r2SCAN run on La₃Ni₄Sn₂ (C2/m) finished: partial DOS of La 5d states at EF per eV and La atom = 0.58, partial DOS of La 4f states at EF per eV and La atom = 0.063, partial DOS of Ni 3d states at EF per eV and Ni atom = 0.50, partial DOS of Sn 5s states at EF per eV and Sn atom = 0.022, partial DOS of Sn 5p states at EF per eV and Sn atom = 0.40
r2SCAN run on Zr₃MoMn₈ (P1) finished: elastic modulus c45 = -1.1 GPa, elastic modulus c46 = -0.4 GPa, elastic modulus c56 = -6.8 GPa
r2SCAN run on Ca₉In₄H (I4/m) finished: average atomic basin volume of calcium from Bader analysis = 17.7 Å^3, average atomic basin volume of indium from Bader analysis = 61.2 Å^3, average atomic basin volume of hydrogen from Bader analysis = 14.8 Å^3
r2SCAN run on K₃Tl₃MnO₈ (R3̄m) finished: effective mass of holes in the a–b plane = 1.6 mₑ, effective hole mass along the crystallographic c axis = 5.8 mₑ
r2SCAN run on Gd₂GeO₅ (P2₁/c) finished: elastic modulus c11 = 198 GPa, elastic modulus c12 = 107 GPa, elastic modulus c13 = 53.6 GPa, elastic modulus c22 = 244 GPa, elastic modulus c23 = 90.2 GPa, elastic modulus c33 = 184 GPa
r2SCAN+U run on Fe₃O₂F₄ (Pm) finished: b-axis electron effective mass = 21 mₑ, effective electron mass at 8° to the ab-plane normal = 36 mₑ, electron effective mass at 8° from the a axis = 48 mₑ
r2SCAN run on In₉GaBi₂ (P4/mmm) finished: In 5s orbital occupancy per atom = 1.4, occupied In 5s band centre relative to EF = -4.43 eV, In 5p orbital occupancy per atom = 1.6, occupied In 5p band centre relative to EF = -3.68 eV, Ga 4s orbital occupancy per atom = 1.5, occupied Ga 4s band centre relative to EF = -4.99 eV
r2SCAN run on YbAuSn (Imm2) finished: reflectivity (450 nm) = 56 %, reflectivity (550 nm) = 55 %, reflectivity (633 nm) = 53 %, reflectivity (650 nm) = 55 %
r2SCAN + spin-orbit coupling run on HgBr₂·H₂O (Cmc2₁) finished: SOC-induced valence-band spin splitting = 0.00 meV, SOC-induced conduction-band spin splitting = 0.00 meV, conduction-band spin-splitting coefficient α = 0.07 eV Å
r2SCAN run on LaPtSn₃ (Cmmm) finished: ratio of absorption cross-section to particle volume for a small sphere suspended in water at wavelengths of 400 to 700 nm = 15 μm²/μm³, ratio of absorption cross-section to particle volume for a small sphere suspended in water at wavelengths of 700 to 1350 nm = 4.9 μm²/μm³
r2SCAN run on LuRhAl (Pnma) finished: reflectivity (450 nm) = 57 %, reflectivity (550 nm) = 50 %, reflectivity (633 nm) = 56 %, reflectivity (650 nm) = 57 %
r2SCAN run on SrPd₂Al₁₀ (Cmcm) finished: real part of the dielectric constant at a wavelength of 633 nm = -15, imaginary permittivity ε″ at 633 nm = 31